Simulation summary

[PBEsol] Pt2TiYCa [I-4m2, no. 119]: intrinsic resistivity at 300 K = 60.4 uOhm cm
[PBEsol] PdVS2 [P-6m2, no. 187]: intrinsic resistivity at 300 K = 35.7 uOhm cm